DFT results

Q: What does r2SCAN+D3(BJ)+SOC give for neutral antimony on the copper site in Ti5CuSb2 (C2/c) (supercell of 32 atoms)?
A: The density of states within about 0.4 eV of the Fermi level is 0.934 states/eV per atom.

Task: estimate the HSE06 result for calcium replacing yttrium in YPd7 (Fm-3m) (1 out of 4).
Answer: density of states within about 0.4 eV of the Fermi level 0.765 states/eV per atom

Q: What does PBEsol give for a substitutional yttrium atom in rhombohedral antimony (1.85% Y substitution)?
A: The density of states within about 0.4 eV of the Fermi level is 0.249 states/eV per atom.

Q: What does PBEsol give for Hf3GeCN (P-3m1)?
A: The density of states within about 0.4 eV of the Fermi level is 0.302 states/eV per atom, the shear modulus (Hill average) is 118.6 GPa, the Young's modulus (Hill average) is 296.3 GPa, the elastic constant C11 is 341.8 GPa, the elastic constant C12 is 100.5 GPa and the elastic constant C13 is 142.9 GPa.

Q: What does HISS give for Sr2Pd4CuSi3 (P-4m2)?
A: The density of states within about 0.4 eV of the Fermi level is 0.405 states/eV per atom.

Q: What does MGGAC give for ruthenium replacing indium in AuIn2 (Fm-3m) (25% Ru substitution)?
A: The density of states within about 0.4 eV of the Fermi level is 0.673 states/eV per atom.

Task: estimate the r2SCAN result for Hf substituting for Sc in ScTaAl4 (F-43m) (1 in 4).
Answer: density of states within about 0.4 eV of the Fermi level 0.305 states/eV per atom

Task: estimate the HSE06 result for zinc replacing magnesium in Sr2MgAg (P4/mmm) (1 out of 8).
Answer: density of states within about 0.4 eV of the Fermi level 0.710 states/eV per atom

Task: estimate the AM05 result for CaC6 (P63/mmc).
Answer: density of states within about 0.4 eV of the Fermi level 0.195 states/eV per atom

Q: What does HSE06 give for aluminum replacing iron in Fe2NiB2 (P4/mbm) (1 out of 16)?
A: The density of states within about 0.4 eV of the Fermi level is 0.229 states/eV per atom, the spin polarisation near the Fermi level is -28.48 %, the net spin moment of the cell is 41.3 μB and the largest spin moment on one atom is 2.725 μB.

Task: estimate the vdW-DF2 result for Mg2OsRuO8 (P2).
Answer: density of states within about 0.4 eV of the Fermi level 0.476 states/eV per atom, spin polarisation near the Fermi level -0.36 % and largest spin moment on one atom 1.311 μB

Task: estimate the HSE06 result for the neutral niobium vacancy in Nb3Pd (Pm-3n) (supercell of 32 atoms).
Answer: density of states within about 0.4 eV of the Fermi level 0.701 states/eV per atom

Q: What does r2SCAN give for B substituting for C in tetragonal YC2 (I4/mmm) (1 in 16)?
A: The density of states within about 0.4 eV of the Fermi level is 0.246 states/eV per atom.

Q: What does LDA give for vanadium replacing molybdenum in Ta3Mo2 (I4/mmm) (1 out of 10)?
A: The density of states within about 0.4 eV of the Fermi level is 0.956 states/eV per atom.

Task: estimate the vdW-DF3-opt1 result for ordered PdSe0.25S1.75 (P3m1).
Answer: density of states within about 0.4 eV of the Fermi level 0.350 states/eV per atom

Q: What does HSE12 give for lead replacing bismuth in YbAgBi (P63mc) (1 out of 12) (remark: doubtful)?
A: The density of states within about 0.4 eV of the Fermi level is 0.094 states/eV per atom.